First-principles data

chlorine-terminated Si(111) surface, reaction SiCl2(g) + Cl* → SiCl3* (insertion in a surface bond) at a surface Si atom, in-plane supercell area 1.15 nm² by transition-state theory on HSE06-D3(BJ)//r2SCAN+rVV10 with a ωB97M-V cluster correction (remark: not checked against measurements) → log10 of the rate constant in s⁻¹ from the adsorbed state at 800 °C 5.6